{"formula": "GaTeSiAs", "sg": "P3m1", "case": "isolated sheet, 3 layers", "xc": "rev-vdW-DF2", "cleavage energy [J/m2]": 0.29}
{"formula": "ordered Pd3Al0.5In0.5", "sg": "Fm-3m", "xc": "optB86b-vdW", "density of states within about 0.4 eV of the Fermi level [states/eV per atom]": 0.763}
{"formula": "Co3Al intermetallic", "sg": "Fm-3m", "xc": "HISS", "calculated band gap [eV]": 0.00}
{"formula": "magnesium mercury telluride MgHg2Te3", "sg": "Cc", "case": "(010) surface, 6.9 Å film", "xc": "HSE06", "electron affinity [eV]": 3.63}
{"formula": "AgNCO", "sg": "P2_1/m", "case": "Ag-site In (In(Ag)), 1 in 8", "xc": "optB88-vdW", "remark": "doubtful: it includes the strain energy of another functional's geometry", "substitution energy [eV]": -0.57}
{"formula": "SrZn2InGa", "sg": "I4mm", "case": "(100) surface, 8.8 Å film", "xc": "r2SCAN+SOC", "work function [eV]": 3.57}
{"formula": "Hf6NbC7", "sg": "R-3m", "case": "neutral N interstitial, 42-atom cell", "xc": "PBEsol", "density of states within about 0.4 eV of the Fermi level [states/eV per atom]": 0.235}
{"formula": "WMo8 intermetallic", "sg": "I4/mmm", "case": "neutral C at an interstitial site (C(i)), 27-atom cell", "xc": "BEEF-vdW", "density of states within about 0.4 eV of the Fermi level [states/eV per atom]": 0.690}
{"formula": "K2NaI3", "sg": "Immm", "case": "(100) surface, 7.2 Å film", "xc": "HSE06", "calculated band gap [eV]": 3.97}
{"formula": "antiperovskite La3InO", "sg": "Pm-3m", "case": "In-site Cd (Cd(In)), 1 in 8", "xc": "PBEsol", "density of states within about 0.4 eV of the Fermi level [states/eV per atom]": 0.692}
{"formula": "yttrium silver nickel germanide Y2AgNi3Ge4", "sg": "C222", "case": "Ge-site Al (Al(Ge)) (site 2 of 3), 1 in 12", "xc": "r²SCAN", "remark": "doubtful: it includes the strain energy of another functional's geometry", "substitution energy [eV]": -0.29}
{"formula": "ordered MoSSe0.5Te0.5", "sg": "Cm", "xc": "rev-vdW-DF2", "hole mass (harmonic mean over directions) [m_e]": 1.154}